Task: estimate the BEEF-vdW result for YHf2N3 (Immm).
Answer: DOS within ~0.4 eV of E_F 0.252 states/eV per atom

Task: estimate the r2SCAN+D3(BJ) result for trigonal Hf3TaSe8 (P-3m1).
Answer: DOS within ~0.4 eV of E_F 0.235 states/eV per atom

Q: What does PBEsol give for a neutral O vacancy defect (next to 6 Mg) in tetragonal Mg6CoNiO8 (P4/mmm) (32-atom cell) (remark: doubtful: the moment doesn't fit the electron count, so bands are partly filled on this k-mesh)?
A: The DOS within ~0.4 eV of E_F is 0.338 states/eV per atom, the spin polarization around the Fermi energy is -61.77 %, the total spin magnetic moment of the cell is 7.643 Bohr magnetons and the largest atomic spin magnetic moment is 2.274 Bohr magnetons.

Q: What does HSE06 give for substitutional Mg on the Cu site in L12 AuCu3 (Pm-3m) (4.17% Mg) (remark: doubtful)?
A: The DOS within ~0.4 eV of E_F is 0.242 states/eV per atom.

Q: What does HSE06 give for Zn substituting for Al in LaYAl2 (Fm-3m) (1 in 16)?
A: The DOS within ~0.4 eV of E_F is 0.326 states/eV per atom.

Task: estimate the r2SCAN+D3(BJ) result for trigonal Sc2C (discandium carbide) (P-3m1).
Answer: DOS within ~0.4 eV of E_F 0.722 states/eV per atom

Q: What does r2SCAN+SOC give for a neutral Ge-on-Cu antisite (next to 12 Cu) in cubic Cu7Ge (Fm-3m) (32-atom cell)?
A: The DOS within ~0.4 eV of E_F is 0.293 states/eV per atom.

Task: estimate the LDA result for a neutral N vacancy (next to 1 Cu) in La3CuN3 (P4/mmm) (28-atom cell).
Answer: DOS within ~0.4 eV of E_F 0.292 states/eV per atom

Q: What does LDA give for Pb substituting for Si in MnFe2Si (Fm-3m) (1 in 8)?
A: The DOS within ~0.4 eV of E_F is 0.947 states/eV per atom, the spin polarization around the Fermi energy is 66.51 %, the total spin magnetic moment of the cell is 23.98 Bohr magnetons and the largest atomic spin magnetic moment is 2.603 Bohr magnetons.

Task: estimate the r²SCAN result for Sc4RuRh2Sn (R-3m).
Answer: DOS within ~0.4 eV of E_F 0.458 states/eV per atom

Task: estimate the r2SCAN+SOC result for a neutral Sn vacancy defect in hexagonal Zr5Sn3S (P63/mcm) (36-atom cell).
Answer: DOS within ~0.4 eV of E_F 0.543 states/eV per atom

Task: estimate the TM result for substitutional Zr on the Hf site (next to 12 Al, 1 Hf and 3 Ti) in rhombohedral ordered Hf0.75Ti0.25Al2 (R3m) (1 in 12).
Answer: DOS within ~0.4 eV of E_F 0.409 states/eV per atom

Task: estimate the mBEEF result for a neutral C vacancy defect in trigonal Hf4Ti2CN5 (P3m1) (48-atom cell).
Answer: DOS within ~0.4 eV of E_F 0.329 states/eV per atom

Q: What does r2SCAN+rVV10 give for substitutional Y on the Sn site (site 1 of 2) in orthorhombic FeSn2 (iron distannide) (Fmmm) (1 in 24)?
A: The DOS within ~0.4 eV of E_F is 0.459 states/eV per atom, the spin polarization around the Fermi energy is -0.02 %, the total spin magnetic moment of the cell is 0.764 Bohr magnetons and the largest atomic spin magnetic moment is 2.601 Bohr magnetons.

Task: estimate the r²SCAN result for a neutral Se vacancy defect in rhombohedral Y8NSe3S3 (R-3m) (30-atom cell).
Answer: DOS within ~0.4 eV of E_F 0.386 states/eV per atom

Q: What does HSE12s give for tetragonal Pt2CuIn (I4/mmm)?
A: The DOS within ~0.4 eV of E_F is 0.232 states/eV per atom.

Q: What does PBEsol give for substitutional Zn on the In site in rock-salt indium nitride (Fm-3m) (1 in 16)?
A: The DOS within ~0.4 eV of E_F is 0.316 states/eV per atom.

Q: What does HISS give for a neutral P-on-Fe antisite in tetragonal CaFeIrP2 (I-4m2) (25-atom cell)?
A: The DOS within ~0.4 eV of E_F is 0.174 states/eV per atom.

Task: estimate the MS-PBEl result for substitutional O on the S site (3-fold site) in lacunar spinel V4AlS8 (F-43m) (12.5% O).
Answer: DOS within ~0.4 eV of E_F 0.213 states/eV per atom, spin polarization around the Fermi energy 3.81 %, total spin magnetic moment of the cell 4.998 Bohr magnetons and largest atomic spin magnetic moment 1.665 Bohr magnetons

Q: What does r²SCAN give for a neutral Pt vacancy (12-fold site) in CaMg2Pt9 (R-3m) (36-atom cell)?
A: The DOS within ~0.4 eV of E_F is 0.560 states/eV per atom.

Task: estimate the r²SCAN result for tetragonal AuAgCu2 (P4/mmm).
Answer: DOS within ~0.4 eV of E_F 0.265 states/eV per atom

Task: estimate the r²SCAN result for orthorhombic Ni5Al (Cmmm).
Answer: DOS within ~0.4 eV of E_F 0.842 states/eV per atom, spin polarization around the Fermi energy -53.68 % and largest atomic spin magnetic moment 0.535 Bohr magnetons

Q: What does r²SCAN give for Ca2Zn7In (C222)?
A: The DOS within ~0.4 eV of E_F is 0.403 states/eV per atom.

Q: What does optB88-vdW give for Ir substituting for Pt in PtPd3 (P-6m2) (1 in 9)?
A: The DOS within ~0.4 eV of E_F is 1.691 states/eV per atom.